{"compound": "amorphous Ga-Zn oxide (Ga:Zn = 2:1)", "system": "24 Zn atoms, defect-free, quenched sample 5", "method": "r2SCAN with semicore states", "remark": "such values missed their lab check; a learned potential made the glass", "absolute zinc-67 quadrupolar coupling C_Q averaged over all zinc atoms [MHz]": 24.3, "magnitude of the ⁶⁷Zn quadrupole coupling constant C_Q averaged over the 20 atoms with 4 O nearest neighbors [MHz]": 24.4, "magnitude of the ⁶⁷Zn quadrupole coupling constant C_Q averaged over the 3 atoms with 5 O nearest neighbors [MHz]": 24.6}
{"compound": "amorphous ternary oxide containing indium and gallium in a mole ratio of 1 to 5", "system": "O atom (neighbours Ga at 1.87 Å (which has 4 O), Ga at 1.88 Å (4 O), Ga at 1.97 Å (4 O); 1.99 Å from the defect) at an O vacancy (charge +2; the missing O was bonded to 1 In and 2 Ga; nearest metals Ga at 2.1 Å, Ga at 2.3 Å, In at 2.4 Å, Ga at 3.1 Å and Ga at 3.2 Å)", "method": "HSE06 on r2SCAN geometries", "remark": "such values missed their lab check; a learned potential made the glass; includes a lasting rearrangement of the glass", "C_Q (e²qQ/h) of ¹⁷O [MHz]": 4.26, "electric field gradient asymmetry parameter": 0.43}